Calculated properties

When a V_H^{0} center in trigonal Mg2H2O3 in P-3m1 (cell size N_atoms = 28) is calculated with DFT (r2SCAN), the net spin moment of the cell is 1 μB and the largest spin moment on one atom is 0.628 μB. We ran DFT (LDA) on a Zn_Al center (site 1 of 3) in rhombohedral aluminum(III) oxide in R-3 (1 in every 16 substituted) and found that its net spin moment of the cell is 0.999 μB and its largest spin moment on one atom is 0.147 μB. When a H_O center (next to 2 Fe) in tetragonal barium iron tantalate in P4/mmm (16.7% H-doped) is calculated with DFT (LDA) (remark: doubtful), the net spin moment of the cell is 1.974 μB and the largest spin moment on one atom is 1.836 μB. When a V_Ba^{0} center in tetragonal barium monoselenide in I4/mmm (biaxial ε_∥ = -0.75% on (001), 32 atoms/cell) is calculated with DFT (LDA) (remark: doubtful), the net spin moment of the cell is 0.114 μB and the largest spin moment on one atom is 0.023 μB. We ran DFT (LDA) on F substituting for O (6-fold site) in Sr2TiRuO6 in I4/m (16.7% F) and found that its net spin moment of the cell is 0.001 μB and its largest spin moment on one atom is 0.000 μB. We ran DFT (LDA) on a S_I center (site 2 of 2) in β-bismuth(I) iodide (1 in every 12 substituted) (remark: doubtful) and found that its net spin moment of the cell is 0.000 μB and its largest spin moment on one atom is 0.000 μB. When a Pd_Li^{0} center in tetragonal Li2PdH4 in I4/mmm (cell size N_atoms = 28) is calculated with revTPSS (remark: doubtful), the net spin moment of the cell is 0.168 μB and the largest spin moment on one atom is 0.076 μB. When a neutral N vacancy (next to 1 Ge and 3 Si) in SnGeSi4N8 in R3m (28-atom cell) is calculated with DFT-PBE (remark: doubtful), the net spin moment of the cell is 0.136 μB and the largest spin moment on one atom is 0.013 μB. We ran PBEsol+D3(BJ) on a S_As center in rhombohedral Sb3AsSe3 in R3m (1 in every 4 substituted) and found that its net spin moment of the cell is 0.998 μB and its largest spin moment on one atom is 0.110 μB. When a Zn_Cu center (site 4 of 4) in rhombohedral copper monoiodide in R3m (25% Zn-doped) is calculated with LDA+U (remark: doubtful), the net spin moment of the cell is 0.013 μB and the largest spin moment on one atom is 0.004 μB. We ran DFT-PBE on a V_N^{0} center in calcite-type nitrate of soda (cell size N_atoms = 30) and found that its net spin moment of the cell is 1 μB and its largest spin moment on one atom is 0.272 μB. When a V_Sc^{0} center in trigonal ScAlN2 in P3m1 (cell size N_atoms = 36) is calculated with DFT (r2SCAN), the net spin moment of the cell is 3 μB and the largest spin moment on one atom is 0.537 μB. When a neutral Ge vacancy in SiGeO4 in Cmmm (under -2.25% of biaxial strain in the (001) plane ({001} on the underlying tetragonal axes), 24-atom cell) is calculated with PBEsol+D3(BJ) (remark: doubtful: the moment doesn't fit the electron count, so bands are partly filled on this k-mesh), the net spin moment of the cell is 3.244 μB and the largest spin moment on one atom is 0.416 μB. When a Zn_Ga center (site 2 of 3) in trigonal InGa3Se4 in P3m1 (1 in every 12 substituted) is calculated with PBE+D3(BJ) (remark: doubtful), the net spin moment of the cell is 0.185 μB and the largest spin moment on one atom is 0.011 μB. We ran r2SCAN+D3(BJ) on Cl substituting for S (site 1 of 2) in Ga2Al2Se3S in P3m1 (12.5% Cl) and found that its net spin moment of the cell is 1 μB and its largest spin moment on one atom is 0.054 μB. We ran BLYP on a H_i^{0} center in rhombohedral chromic fluoride in R-3c (cell size N_atoms = 32) and found that its net spin moment of the cell is 25 μB and its largest spin moment on one atom is 2.933 μB. We ran r2SCAN0 on a W_Se^{0} center (site 3 of 3) in trigonal W2SSe3 in P3m1 (cell size N_atoms = 24) (remark: doubtful) and found that its net spin moment of the cell is 0.500 μB and its largest spin moment on one atom is 0.679 μB. When a V_Hg^{0} center in rhombohedral CeHgO3 in R32 (cell size N_atoms = 30) is calculated with DFT (LDA) (remark: doubtful: the moment doesn't fit the electron count, so bands are partly filled on this k-mesh), the net spin moment of the cell is 0.991 μB and the largest spin moment on one atom is 0.191 μB. We ran DFT-PBEsol on Ga substituting for Si in GeSi2O6 in C2 (25% Ga) and found that its net spin moment of the cell is 1 μB and its largest spin moment on one atom is 0.143 μB. When a Pt_Na center (site 2 of 2) in cubic Na2Cd3S4 in P-43m (1 in every 8 substituted) is calculated with DFT-PBE, the net spin moment of the cell is 1.005 μB and the largest spin moment on one atom is 0.511 μB. When a V_Al^{0} center (site 4 of 5) in monoclinic InAl5As6 in Cm (cell size N_atoms = 36) is calculated with DFT-PBEsol (remark: doubtful), the net spin moment of the cell is 0.258 μB and the largest spin moment on one atom is 0.042 μB. When a V_K^{0} center in orthorhombic K2SbNbO6 in Pmm2 (cell size N_atoms = 40) is calculated with DFT-PBEsol (remark: doubtful), the net spin moment of the cell is 0.337 μB and the largest spin moment on one atom is 0.037 μB. When a Ta_Zr center in trigonal Hf2ZrSe6 in P-3m1 (1 in every 4 substituted) is calculated with PBE+D3(BJ) (remark: doubtful), the net spin moment of the cell is 0.103 μB and the largest spin moment on one atom is 0.031 μB. We ran DFT-PBE on Mg substituting for Ga in Al3Ga2N5 in R-3m (25% Mg) (remark: doubtful) and found that its net spin moment of the cell is 0.128 μB and its largest spin moment on one atom is 0.052 μB. When an Y_i^{0} center in rhombohedral yttrium monoaluminate in R32 (cell size N_atoms = 40) is calculated with DFT (r2SCAN), the net spin moment of the cell is 1 μB. When an I_Se center in a sheet of Al2SeS (1 in every 9 substituted) is calculated with DFT-PBEsol (remark: doubtful: the moment doesn't fit the electron count, so bands are partly filled on this k-mesh), the net spin moment of the cell is 0.778 μB and the largest spin moment on one atom is 0.014 μB. When a vanadium substitutional on Mo (site 2 of 2) in monoclinic WMoS2Se2 in Pm (1 in every 4 substituted) is calculated with DFT-PBE (remark: doubtful), the net spin moment of the cell is 0.175 μB and the largest spin moment on one atom is 0.068 μB. We ran r2SCAN+rVV10 on a V_Zn^{0} center in rhombohedral Zn2GaAl3O8 in R-3m (cell size N_atoms = 28) and found that its net spin moment of the cell is 2 μB and its largest spin moment on one atom is 0.426 μB. We ran BLYP on Ag substituting for Mg (next to 3 S and 1 Se) in Mg3S2Se in P3m1 (1 in 12) (remark: doubtful: the moment doesn't fit the electron count, so bands are partly filled on this k-mesh) and found that its net spin moment of the cell is 0.732 μB and its largest spin moment on one atom is 0.162 μB. When an Al_Mo center in orthorhombic WMoS4 in Pmmn (12.5% Al-doped) is calculated with B3LYP, the net spin moment of the cell is 1 μB and the largest spin moment on one atom is 0.447 μB. When a N_O center (site 2 of 2) in orthorhombic CrAlO2Cl2 in Pmm2 (12.5% N-doped) is calculated with PBE+D3(BJ), the net spin moment of the cell is 11 μB and the largest spin moment on one atom is 2.613 μB. We ran TPSS on a V_Ba^{0} center in tetragonal BST 50/50 in I4mm (cell size N_atoms = 40) and found that its net spin moment of the cell is 0.027 μB and its largest spin moment on one atom is 0.052 μB.